Calculated properties

A (0001) slab of Y-Ga-Al compound YGaAl (space group P6<sub>3</sub>/mmc, hexagonal) was studied in r2SCAN, where its surface energy equals 1.36 J/m^2.

The (110) surface of NaAlTe2 (space group I4/mcm) was studied in r2SCAN+rVV10 (remark: may be polar), where its surface energy equals 0.79 J/m^2.

Within r2SCAN, a (001) slab of magnesium mercury antimonide (MgHgSb<sub>2</sub>) (space group P2<sub>1</sub>/c, monoclinic) is found to have a surface energy of 0.30 J/m^2.

the Cu<sub>2</sub>SiTe<sub>3</sub>(010) surface (space group Cmc2<sub>1</sub>, orthorhombic) was studied in r2SCAN, where its surface energy equals 0.28 J/m^2.

A (112) slab of Lu-Zr-Hg-Tl compound LuZrHgTl<sub>5</sub> (space group P4/mmm, tetragonal) was studied in r2SCAN, where its surface energy equals 0.52 J/m^2.

Within r2SCAN+rVV10, a (30-2) slab of indium gallium sulfide (InGa<sub>3</sub>S<sub>4</sub>) (space group P2<sub>1</sub>/m, monoclinic) (remark: perhaps lowered by a distortion) is found to have a surface energy of 0.43 J/m^2.

Within r2SCAN+rVV10, the PbBi<sub>2</sub>Te<sub>2</sub>Se<sub>2</sub>(101) surface (space group Pnma, orthorhombic) (remark: perhaps lowered by a distortion) is found to have a surface energy of 0.38 J/m^2.

Within r2SCAN+rVV10, a (01-12) slab of lead rhodium selenide (Pb<sub>3</sub>Rh<sub>2</sub>Se<sub>3</sub>) (space group R-3, rhombohedral) is found to have a surface energy of 0.80 J/m^2.

The (10-11) surface of GaSi2Se (space group P-3m1) was studied in r2SCAN+rVV10, where its surface energy equals 1.20 J/m^2.

the barium calcium tungstate(112) surface (space group I4/m, tetragonal) was studied in r2SCAN+U, where its surface energy equals 1.14 J/m^2.

Within r2SCAN, a (211) slab of Mg-Ni compound MgNi (space group Pm-3m, cubic) is found to have a surface energy of 1.58 J/m^2.

the KTaO<sub>2</sub>F(10-10) surface (space group P3<sub>1</sub>21, trigonal) was studied in r2SCAN, where its surface energy equals 0.72 J/m^2.

A (133) slab of calcium manganese chloride (Ca<sub>5</sub>MnCl<sub>12</sub>) (space group C2/m, monoclinic) was studied in r2SCAN+U+rVV10, where its surface energy equals 0.32 J/m^2.

A (10-12) slab of gold tin antimonide (Au<sub>3</sub>Sn<sub>2</sub>Sb) (space group P6<sub>3</sub>/mmc, hexagonal) was studied in r2SCAN+rVV10 (remark: perhaps lowered by a distortion), where its surface energy equals 0.73 J/m^2.

the TlBaLaSc<sub>2</sub>Se<sub>2</sub>S<sub>4</sub>(1-10) surface (space group P-1, triclinic) was studied in r2SCAN, where its surface energy equals 0.45 J/m^2.

Within r2SCAN, a (310) slab of titanium nitride (Ti<sub>5</sub>N<sub>2</sub>) (space group C2/c, monoclinic) is found to have a surface energy of 2.45 J/m^2.

The (101) surface of Cs3Al3Ti4SiO16 (space group P-42m) was studied in r2SCAN, where its surface energy equals 1.05 J/m^2.

The (01-13) surface of Rb3Au3Zn4 (space group P-3m1) was studied in r2SCAN, where its surface energy equals 0.48 J/m^2.

Within r2SCAN, the (10-10) surface of Na3BSe3 (space group P63/m) is found to have a surface energy of 0.28 J/m^2.

Within r2SCAN, the TlAlGe<sub>2</sub>O<sub>6</sub>(110) surface (space group I4<sub>1</sub>/a, tetragonal) is found to have a surface energy of 0.89 J/m^2.

The (105) surface of SbAs3O6 (space group Pc) was studied in r2SCAN (remark: may be polar), where its surface energy equals 0.34 J/m^2.

A (411) slab of Mg-Tl-Ga compound Mg<sub>5</sub>Tl<sub>2</sub>Ga (space group I4/mcm, tetragonal) was studied in r2SCAN, where its surface energy equals 0.61 J/m^2.

the BeZn<sub>2</sub>SnP<sub>2</sub>Te<sub>2</sub>(001) surface (space group P-4m2, tetragonal) was studied in r2SCAN+rVV10, where its surface energy equals 0.82 J/m^2.

A (011) slab of Ag<sub>2</sub>Ti<sub>2</sub>O<sub>2</sub>(AsO<sub>4</sub>)(PO<sub>4</sub>) (space group Pna2<sub>1</sub>, orthorhombic) was studied in r2SCAN+rVV10 (remark: may be polar), where its surface energy equals 1.09 J/m^2.

Within r2SCAN, a (10-13) slab of hafnium tantalum phosphide (HfTaP<sub>2</sub>) (space group P6<sub>3</sub>/mmc, hexagonal) is found to have a surface energy of 0.97 J/m^2.

The (201) surface of BiSbS3 (space group Pnma) was studied in r2SCAN+rVV10, where its surface energy equals 0.34 J/m^2.

A (012) slab of (ClF<sub>2</sub>)(PF<sub>6</sub>) (space group Pcca, orthorhombic) was studied in r2SCAN+rVV10, where its surface energy equals 0.20 J/m^2.

A (310) slab of thallium gallium telluride (TlGa<sub>5</sub>Te<sub>8</sub>) (space group I-4m2, tetragonal) was studied in r2SCAN+rVV10, where its surface energy equals 0.51 J/m^2.

Within r2SCAN, a (011) slab of lead rhenium oxide (Pb<sub>2</sub>Re<sub>2</sub>O<sub>9</sub>) (space group C2/c, monoclinic) is found to have a surface energy of 0.06 J/m^2.

Within r2SCAN, a (010) slab of bismuth niobium oxide (Bi<sub>3</sub>NbO<sub>7</sub>) (space group C222<sub>1</sub>, orthorhombic) is found to have a surface energy of 0.51 J/m^2.

Within r2SCAN, a (10-1) slab of thallium lutetium scandium telluride (Tl<sub>2</sub>LuSc<sub>5</sub>Te<sub>10</sub>) (space group C2/m, monoclinic) is found to have a surface energy of 0.33 J/m^2.

Within r2SCAN, the (103) surface of Sc2Pt2GeTe (space group I-42d) is found to have a surface energy of 1.29 J/m^2.